Computed values

With r2SCAN, we obtain for MgAu2Al (space group Fm-3m) an energy of formation of -0.48 eV/atom.